Calculated properties

Task: estimate the PBEsol0 result for ordered MgSe0.75Te0.25 (Cm, no. 8).
Answer: theoretical minimum direct band gap 3.491 eV